Computed values

When c-CeO₂(100) (fluorite, Fm-3m, free-standing slab, 6 cation layers) (with 1 adsorbed H₂O per face in a 29 Å² surface unit cell) is calculated with r2SCAN on r2SCAN+rVV10 geometries (remark: not checked against measurements; sensitive to the arrangement of H), the vacuum-level difference ΔE_vac between the two sides (absolute value) is 0.00 eV. When a free-standing (010) film of 6 cation layers cut from monoclinic (P21/c) Hf0.5Zr0.5O2 (Hf and Zr in alternate planes, with 2 × (O replaced by NH) on each face per 27 Å² cell) is calculated with PBEsol on r2SCAN+rVV10 geometries (remark: not checked against measurements; sensitive to the arrangement of H), the vacuum-level difference ΔE_vac between the two sides (absolute value) is 0.02 eV. When an unsupported 8-cation-layer ZrO₂ (011) slab cleaved from the monoclinic P21/c phase (with 5 adsorbed H₂O per face in a 38 Å² surface unit cell) is calculated with r2SCAN on r2SCAN+rVV10 geometries (remark: not checked against measurements; some molecules are loosely bound and turn easily; sensitive to the arrangement of H), the vacuum-level difference ΔE_vac between the two sides (absolute value) is 0.00 eV. We ran PBEsol on r2SCAN+rVV10 geometries on an isolated slab with 6 metal-atom layers built from bulk non-polar Pbcn HfO₂ in the (100) orientation (Miller indices referred to a 4.9 × 5.7 × 5.2 Å cell, 1 H₂O adsorbed per 30 Å² surface cell on each side) (remark: not checked against measurements; sensitive to the arrangement of H) and found that its vacuum-level difference ΔE_vac between the two sides (absolute value) is 0.00 eV. We ran r2SCAN+rVV10 on a free-standing (110) film of 10 cation layers cut from zinc blende (F-43m) AlN (indexed on a 4.4 × 4.4 × 4.4 Å cell, 2×2 cell, with 3 H2O taken up on each face per 54 Å² cell) (remark: not checked against measurements; sensitive to the arrangement of H) and found that its vacuum-level difference ΔE_vac between the two sides (absolute value) is 0.00 eV and its ionisation energy change ΔIE from the bare film (bulk band-edge reference, two-face average) is 0.07 eV. We ran r2SCAN on r2SCAN+rVV10 geometries on a substrate-free (001) film of beta-Ga₂O₃ (C2/m) made up of 6 cationic layers (indexed with a = 12.2 Å, b = 3.0 Å, c = 5.8 Å, (2×1) slab, each surface with 2 adsorbed NH₃ per 37 Å²) (remark: not checked against measurements; sensitive to the arrangement of H) and found that its vacuum-level difference ΔE_vac between the two sides (absolute value) is 0.43 eV. When a free-standing α-Al₂O₃(112̄0) slab (corundum, R3̄c) with 6 cation layers (Miller indices referred to a 4.8 × 4.8 × 13.0 Å cell, 5 H₂O adsorbed per 36 Å² surface cell on each side) is calculated with LDA on r2SCAN+rVV10 geometries (remark: not checked against measurements; some molecules are loosely bound and turn easily; sensitive to the arrangement of H), the vacuum-level difference ΔE_vac between the two sides (absolute value) is 0.00 eV. We ran r2SCAN+rVV10 on a free-standing (10-10) film of 6 cation layers cut from wurtzite (P63mc) ZnO (2×1 cell, with 2 HF taken up on each face per 34 Å² cell) (remark: not checked against measurements; sensitive to the arrangement of H) and found that its vacuum-level difference ΔE_vac between the two sides (absolute value) is 0.01 eV and its ionisation energy change ΔIE from the bare film (bulk band-edge reference, two-face average) is 1.81 eV. When a free-standing rock-salt (Fm-3m) MgO(210) slab with 16 cation layers ((2×1) surface cell of 39 Å², 4 H₂O adsorbed per side) is calculated with PBEsol on r2SCAN+rVV10 geometries (remark: not checked against measurements; sensitive to the arrangement of H), the vacuum-level difference ΔE_vac between the two sides (absolute value) is 0.00 eV. When a freestanding (101̄0)-oriented film of wurtzite GaN (P63mc, 6 cation layers thick) ((2×1) surface cell of 33 Å², 1 NH₃ adsorbed per side) is calculated with r2SCAN+rVV10 (remark: not checked against measurements; sensitive to the arrangement of H), the vacuum-level difference ΔE_vac between the two sides (absolute value) is 0.00 eV and the ionisation energy change ΔIE from the bare film (bulk band-edge reference, two-face average) is -0.65 eV. We ran PBEsol on r2SCAN+rVV10 geometries on the 6-cation-layer rutile (P42/mnm) SnO₂(101) slab in vacuum (after replacement of 1 O with 1 NH per 27 Å² on each of the two surfaces) (remark: not checked against measurements; sensitive to the arrangement of H) and found that its vacuum-level difference ΔE_vac between the two sides (absolute value) is 0.01 eV. We ran r2SCAN+rVV10 on the 6-cation-layer rutile (P42/mnm) TiO₂(100) slab in vacuum ((2×2) surface cell of 54 Å², 5 H₂O adsorbed per side) (remark: not checked against measurements; some molecules are loosely bound and turn easily; sensitive to the arrangement of H) and found that its vacuum-level difference ΔE_vac between the two sides (absolute value) is 0.01 eV and its ionisation energy change ΔIE from the bare film (bulk band-edge reference, two-face average) is -1.37 eV.